Formula & Case & Theory & Remark & Thermochemical threshold energy at 0 K [eV] \\
\hline
the gas-phase dissociative electron attachment e⁻ + CF3CH2CF3 → CF3CHCF3⁻ + H & parent molecule: 1,1,1,3,3,3-hexafluoropropane & r2SCAN-D4//ωB97X-D3(BJ) & not checked against measurements & 1.79 \\